DFT results

When the aqueous reaction H2O2 + GeH(GeH3)3 → H2O + Ge(OH)(GeH3)3 (undissociated molecules at 1 mol/L in pure water, no explicit solvent) is calculated with DLPNO-CCSD(T)/CBS//B3LYP-D4 plus ωB97M-V/SMD solvation (remark: checked against only a few measurements), the Gibbs energy of reaction at 25 °C is -357.7 kJ/mol.